Simulation summary

Within DFT (PBE), monoclinic K<sub>2</sub>MgFeF<sub>6</sub> (C2/m) is found to have a ΔH<sub>f</sub> of -2.7 eV atom⁻¹.

Ba2FeNbO6 (P4/mmm) (+1.5% biaxial strain in the (001) plane) was studied in DFT (PBE) (remark: not the ground state), where its density of states within about 0.2 eV of the Fermi energy equals 0.221 states/eV per atom, its spin polarization ratio near the Fermi energy equals -45.90 %, its largest local magnetic moment (spin contribution) equals 3.653 μB, its strain-induced change in total energy equals 4.997 meV per atom and its average in-plane stress (tensile positive) equals 3.870 GPa.

tetragonal Li<sub>2</sub>FeTe<sub>2</sub> (P-4m2) (under biaxial strain of -1% in the (001) plane) was studied in SevenNet-l3i5 (machine-learned potential) (remark: not the ground state), where its mean atomic volume equals 25 Å^3/atom.

Within rVV10, 3R-MoSe<sub>2</sub> (R3m) is found to have a mean atomic volume of 21 Å^3/atom.

Within DFT (PBEsol), hexagonal TaNb<sub>4</sub>CN<sub>4</sub> (P-6m2) is found to have a density of states within about 0.2 eV of the Fermi energy of 0.302 states/eV per atom.

Within optB88-vdW, tetragonal VSi<sub>2</sub> (I4/mmm) (in the unit cell of MoSi<sub>2</sub>) is found to have a density of states within about 0.2 eV of the Fermi energy of 0.438 states/eV per atom.

Within PBE0@PBE, HGaO2 (Pmn21) (on the lattice of HAlO2) is found to have a theoretical bandgap of 6.7 eV. As measured, HGaO2 (α, Pnma) has an optical gap of 5.27 eV (direct allowed transition, sol-gel dip-coated film on quartz, UV-VIS absorption).

CoNiSi2 (Pmn21) was studied in DFT (r2SCAN), where its density of states within about 0.2 eV of the Fermi energy equals 0.314 states/eV per atom.